Simulation summary

formula  symmetry  system  lab value  theory  remark  result
ZnHfO₃  R3̄  -  -  hybrid DFT (HSE06)  -  computed min. direct gap 6.033 eV
RuAsP  P2/m  -  RuAsP (phase not stated): band gap = 0.8 eV  hybrid DFT (HSE06)  -  computed band gap 0.7 eV
TaNbBiO₇F  Amm2  -  -  rMS-RPBEl  -  computed band gap 0.0 eV
Mn₃Pd₄  C2/m  -  -  PET-OMat-S (machine-learned potential)  not the ground state  V/N 15 Å^3/atom
Ir₄P₄Se₃S  R3  -  -  hybrid DFT (HSE06)  -  V/N 16 Å^3/atom
ZrSi₃C₂Ge₂  Cm  at 1.5 GPa  -  DFT-LDA  -  V/N 14 Å^3/atom
PtNi₃Ge₄  Pm  +3% uniaxial strain along [010]  -  MACE-MPA-0 (machine-learned potential)  -  V/N 15 Å^3/atom
Pb₂Bi₂S₃Po₂  P3̄m1  -  -  hybrid DFT (HSE06)  doubtful: it includes the strain energy of another functional's geometry  enthalpy of formation -0.4 eV per atom
C₂₀H₁₇ClN₂O₄  P1  -  -  HSE06+D3(BJ)  doubtful  average electron effective mass 5.29 m_0
Cr₂TaWN₄  P3m1  -  -  PET-OMat-S (machine-learned potential)  -  bulk modulus B_0 230 GPa
Pb₅Sn₂Se₇  Immm  Immm order with 43% unlike pairs  -  BLYP  doubtful: the gap is so narrow that the bands may be inverted  hole eff. mass (directional harmonic avg.) 0.097 m_0
Cd5S2Se3  I4/mmm  -3.6% uniaxial strain along [001]  -  PET-OMat-S (machine-learned potential)  -  V/N 22 Å^3/atom